formula, space group, functional, V_zz(Ir) [×10²¹ V/m²], Ir quadrupolar asymmetry parameter η_Q, magnitude of the Ir quadrupole coupling constant [MHz], highest ν_NQR(Ir) [MHz]
Ti6Co5Ir, Immm, DFT (r2SCAN), -3.07, 0.71, 60.5, 32.7